DFT results

According to mTASK, I-site Te (3-fold site) in PtPbBi<sub>6</sub>I<sub>12</sub> (R-3, rhombohedral) (1 in 24) has a theoretical widest gap near the Fermi level of 1.845 eV and a theoretical gap between filled and empty levels of 0.000 eV.
According to r2SCAN meta-GGA, Be-site Se in beta-beryllia (6.25% Se) has a theoretical widest gap near the Fermi level of 2.199 eV and a theoretical gap between filled and empty levels of 2.199 eV. When undoped BeO (P63mc) is measured, the band gap is 10.6 eV.